Computed values

Within r2SCAN, from the optical spectrum, Y2Pt2In (space group P4/mbm) is found to have a plasma energy of the free electrons of 4.38 eV.
Within r2SCAN+rVV10, BaTc3As3 (space group P63/m) is found to have a density of 7.26 g/cm³, an energy above competing phases of -98 meV/atom, a cohesive energy of 5.12 eV/atom and a states at Fermi level of 0.78 per eV per atom.
Al2Te3 (space group Imm2) was studied in r2SCAN meta-GGA, where its density equals 4.42 g/cm³, its energy above competing phases equals 17 meV/atom and its cohesive energy equals 3.34 eV/atom. In the lab, Al2Te3 (defect wurtzite) shows a density of 4.5 g/cm³. In the lab, Al2Te3 (phase not stated) shows a cohesive energy of 3.36 eV per atom (heats of formation).
Within r2SCAN+rVV10, Ba1 Se4 Si1 Sr1 (space group P2_1) is found to have a formation energy of -1.7 eV per atom.
Within DFT (PBEsol), ScPd5Be2 (space group I4/mmm) is found to have a logarithmic mean energy of the phonons that couple of 21.7 meV and a product of λ and the phonons' mean square energy of 169 meV².
Ir2 Mg1 Zr1 (space group Fm-3m) was studied in DFT-LDA, where its density equals 13.25 g/cm³ and its states at Fermi level equals 0.11 per eV per atom.
Within r2SCAN+rVV10, NiAs-type VP (space group P63/mmc) is found to have a share of sunlight that a flat surface absorbs of 47 %, a plasmonic quality −ε1/ε2 at 1064 nm of 0.00, a reflectance at 1064 nm of 57 %, a transmittance of daylight through a film 10 nm thick of 27 %, a contrast of the reflectance between polarisations at 1064 nm of 10 points and a ratio of the second-greatest to the greatest of the three principal plasma energies of 0.73.
Within r2SCAN meta-GGA, Cu1 Ni1 Sn2 (space group P6_3/mmc) is found to have a theoretical band gap of 0.0 eV.
Within r2SCAN meta-GGA, Cs1 O6 V1 W1 (space group Ima2) (remark: without LO-TO splitting) is found to have a highest zone-center phonon of 970 cm⁻¹.
Within HSE06 hybrid DFT, Mo1 O8 V2 (space group Pmmn) is found to have a theoretical least direct gap of 2.66 eV.
ThAgPO (space group P4/nmm) was studied in HSE06 hybrid DFT, where its theoretical least direct gap equals 0.73 eV.
Within r2SCAN with spin-orbit coupling, by independent particles and with the shift to HSE06's gap, at long wavelengths, Br3 Lu1 Se2 W1 (space group P3) (gap: HSE06, wavelength: 589, thickness: 500) is found to have a long-wave refractive index by independent particles with spin-orbit coupling of 2.52 and a long-wave birefringence by independent particles with spin-orbit coupling of 0.388.